Computed values

We ran GGA-PBEsol on the (100) surface of MoNi8 in I4/mmm (no spin) and found that its E_surf is 2.77 J m-2.

We ran Ziman's formula (on r2SCAN's electron-phonon coupling, with PBEsol's spin-orbit correction) on tetragonal RbAu3In4 in P4/mmm, No. 123 and found that its phonon-limited TCR at 300 K (r2SCAN, including any SOC correction) is 0.340 % per K.

We ran the Bethe-Salpeter equation for an X-ray absorption spectrum (on r2SCAN's bands) on KAg2SbS4 in I-42m and found that its BSE-calculated cross-section σ at the first peak of the sulfur K-edge NEXAFS spectrum is 0.24 Mb.

When In3AlO6 in R-3 is calculated with a thermal average over PBEsol's bands (fitted to HSE06's), the HSE06 hole conductivity mass m*_cond is 3.907 m₀.

We ran r2SCAN meta-GGA on monoclinic RbAlS3 in Cc, No. 9 and found that its G-modulus is 5 GPa and its Young's modulus of elasticity is 15 GPa.

We ran HSE06 hybrid DFT on monoclinic Hg2CdSe3 in Cc, No. 9 and found that its ΔEf is -0.46 eV per atom.

When zircon-type LuCrO4 is calculated with r2SCAN+U with the gap of HSE06, with independent particles, the extinction coefficient κ of the film at a wavelength of 193 nm is 0.72 and the real part of the film's complex refractive index at 193 nm is 2.57.

We ran r2SCAN meta-GGA on tetragonal AuInAl in P4/nmm, No. 129 and found that its G-modulus is 33 GPa and its Young's modulus of elasticity is 87 GPa.

When trigonal Cu2InAlO4 in P-3m1, No. 164 is calculated with r2SCAN's bands fitted to HSE06's (with spin-orbit coupling), the HSE06+SOC band gap of the bands used is 2.10 eV.

We ran r2SCAN meta-GGA on Ti2VIn in P4/mmm and found that its ΔEf is -0.19 eV per atom.

When monoclinic Mg2Si2AsP3 in C2, No. 5 is calculated with r2SCAN's bands fitted to HSE06's (with spin-orbit coupling), the HSE06+SOC band gap of the bands used is 1.91 eV.

We ran r2SCAN meta-GGA on cubic Ti7TaN8 in Fm-3m, No. 225 and found that its K0 is 302 GPa.

When monoclinic Ag2Ga2TeSe3 in C2, No. 5 is calculated with HSE06 hybrid DFT, the calculated Eg (direct) is 1.37 eV.

When triclinic Sr3Al3N5 in P-1, No. 2 is calculated with r2SCAN meta-GGA, the r2SCAN-calculated ε_inf is 4.89.

We ran HSE06 hybrid DFT on CaTi2SnO6 in Pmm2 and found that its magnetization M is 0.00 μ_B/atom.

We ran Boltzmann equation in r2SCAN+U, with Mg's mass set to 87.6 on rhombohedral MgNi4O8 in R-3m, No. 166 (temperature: 300, mass of: Mg, mass: 87.6) (remark: without scattering by spins) and found that its κl,avg (300 K, BTE, r2SCAN+U, mass of one element modified) is 21.38 W/m·K, its lattice thermal conductivity along the most conductive direction at 300 K from the Boltzmann transport equation (r2SCAN+U, atomic mass of one element changed) is 27.81 W/m·K, its smallest principal value of the lattice thermal conductivity tensor at 300 K from the Boltzmann transport equation with r²SCAN+U and a modified mass for one element is 8.50 W/m·K, its ratio of highest to lowest directional lattice thermal conductivity at 300 K from the Boltzmann transport equation with r2SCAN+U and a modified atomic mass for one element is 3.27, its mean lattice thermal conductivity κl at 300 K with all elements monoisotopic and one assigned a different mass (Boltzmann transport, r2SCAN with a Hubbard U) is 22.62 W/m·K and its a-axis phonon thermal conductivity κph at T = 300 K (Boltzmann transport, r2SCAN with Hubbard U, one element's mass artificially changed) is 27.81 W/m·K.